CaBe2P2 in C2/m
functional: PBE+D3
atomic volume: 15.6 Å³/atom

Bi2Te3-type In2Te3, 2D sheet, 3-layer stack
functional: PBE+D3(BJ)
DOS near EF (about ±0.2 eV): 0.322 states/eV per atom